First-principles data

We ran r2SCAN+rVV10 on the reaction PH2* → PH* + H* (decomposition of an adsorbed fragment; the group's H moves to a surface Si atom that is two bonds from its site, and its P atom bonds to a surface Si atom that is two bonds from its site) at the two atoms of one dimer (Si-PH2 and Si-H) on otherwise clean (2×1)-Si(001) with a lone P atom right below the active site (in-plane supercell area 2.36 nm²) (remark: a bare dimer is flat rather than buckled in some state) and found that its zero-point correction to the activation barrier is -0.09 eV and its zero-point correction to the reaction energy is 0.00 eV.

We ran r2SCAN + Boltzmann transport with a constant relaxation time on low-temperature covellite (CuS) (r2SCAN-relaxed structure, a < b < c) (remark: this method missed its lab check on Hall coefficients for a constant mean free path; so anisotropic that a polycrystal's value can lie far from the mean) and found that its ordinary weak-field Hall coefficient at 295 K (negative if electron-like) (field along a) is 3.04 ×10⁻¹⁰ m³/C, its ordinary weak-field Hall coefficient at 295 K (negative if electron-like) (field along b) is 4.14 ×10⁻¹⁰ m³/C, its ordinary weak-field Hall coefficient at 295 K (negative if electron-like) (field along c) is 6.62 ×10⁻¹⁰ m³/C and its ordinary weak-field Hall coefficient at 295 K (negative if electron-like) (averaged over directions) is 4.60 ×10⁻¹⁰ m³/C.

We ran DFT-r2SCAN on an annealed layer of randomly deposited O (15.9 atoms/nm²) on Si-terminated fluorite CoSi₂(100) (mean over 2 configurations, 113 Å² surface unit cell) (remark: not checked against measurements; the bare face reconstructs in this cell) and found that its fraction of reflected electrons that keep their in-plane wavevector is 0.32 and its fraction of electrons reflected into another band is 0.51.

When a Zn atom (bonded to 4 O at 1.92 to 2.00 Å) in amorphous InGaZnO₄ quenched at 270 K/ps (pristine structure from quench run 7) is calculated with HSE06 on r2SCAN geometries (remark: such values missed their lab check; a learned potential made the glass; the sign means little, as η is near 1), the quadrupole coupling C_Q of ⁶⁷Zn is -14.4 MHz.